DFT results

Mg1 Rh1 Sr1 Zn2 [P4/mmm]
functional: r2SCAN
ε″ (interband, 0.5 eV): 4.5
ε″ (interband, 0.75 eV): 4.3
ε″ (interband, 1 eV): 9.6
ε″ (interband, 1.25 eV): 7.4
ε″ (interband, 1.5 eV): 6.4
ε″ (interband, 2 eV): 10

Al1 Ni2 Si3 [C2221]
functional: r2SCAN
ε″ (interband, 0.5 eV): 20
ε″ (interband, 0.75 eV): 27
ε″ (interband, 1 eV): 25
ε″ (interband, 1.25 eV): 17
ε″ (interband, 1.5 eV): 16
ε″ (interband, 2 eV): 16